| compound | symmetry | system | functional | strain normal to the (001) plane [%] |
|---|---|---|---|---|
| ZnMgO<sub>2</sub> | I-42d, tetragonal | -0.75% equibiaxial strain in (001) | PBEsol | 1.072 |